Calculated properties

Within DFT (LDA), the (100) surface of TaP2 (C2/m) (7.7 Å film) (remark: doubtful: it includes the strain energy of another functional's geometry) is found to have a surface energy γ of 2.84 J/m2.

The (110) facet of orthorhombic PdSn4 (Ccce) (8.4 Å thick layer) was studied in DFT-PBEsol, where its surface energy γ equals 0.66 J/m2.

The (001) facet of orthorhombic ZrTi2N3 (Immm) (9.3 Å thick layer) was studied in DFT (LDA) (remark: doubtful: it includes the strain energy of another functional's geometry), where its surface energy γ equals 3.15 J/m2.

The (100) facet of monoclinic CoCu2 (C2/m) (18.4 Å thick layer) was studied in DFT-PBEsol, where its surface energy γ equals 2.25 J/m2.

Within DFT-PBEsol, the (0001) surface of C40 NbSi2 (P6222) (4.4 Å film) is found to have a surface energy γ of 2.36 J/m2.

The (100) facet of orthorhombic zirconia (Pca2_1) (7.8 Å thick layer) was studied in rigid-ion Morse (force field), where its surface energy γ equals 2.11 J/m2. When ZrO2 (monoclinic, P21/c) is measured, the mean surface energy is 2.9 J/m² (surface enthalpy, hydrated surface, averaged over facets, calorimetry on nanoparticles).

Within DFT-r2SCAN, the (110) facet of alpha-cesium chloride (Pm-3m) (11.5 Å thick layer) (remark: doubtful: it includes the strain energy of another functional's geometry) is found to have a surface energy γ of 0.18 J/m2.

Within DFT-PBE, the (11-20) facet of rhombohedral InGaPAs (R3m) (4.1 Å thick layer) is found to have a surface energy γ of 0.44 J/m2.

Within DFT-PBEsol, the (11-20) facet of hexagonal Co3Si2 (P-6m2) (3.8 Å thick layer) is found to have a surface energy γ of 2.06 J/m2.

The (0001) facet of hcp copper (10.5 Å thick layer) was studied in EAM (force field), where its surface energy γ equals 1.22 J/m2. In experiments on Cu (fcc, Fm-3m), the mean surface energy is 1.75 J/m².

Within DFT-r2SCAN, the (101) facet of tetragonal iron distannide (I4/mcm) (4.1 Å thick layer) (remark: not the ground state; doubtful: it includes the strain energy of another functional's geometry) is found to have a surface energy γ of 0.69 J/m2.

Within DFT-PBE, the (11-20) facet of rhombohedral BiInAsSb (R3m) (8.2 Å thick layer) is found to have a surface energy γ of 0.22 J/m2.

The (11-20) facet of rhombohedral HfZrCN (R3m) (9.7 Å thick layer) was studied in DFT-PBEsol, where its surface energy γ equals 3.39 J/m2.

Within rVV10, the (10-10) facet of trigonal TiMoN2 (P-3m1) (12.2 Å thick layer) (remark: doubtful: it includes the strain energy of another functional's geometry) is found to have a surface energy γ of 2.31 J/m2.

The (100) facet of tetragonal Ga4AlPAs4 (I-4m2) (4.0 Å thick layer) was studied in MACE-MPA-0 (machine-learned potential), where its surface energy γ equals 0.56 J/m2.

Within SevenNet-l3i5 (machine-learned potential), the (11-20) facet of hexagonal ordered Ta0.25Nb0.75N (P-6m2) (4.5 Å thick layer) is found to have a surface energy γ of 1.70 J/m2.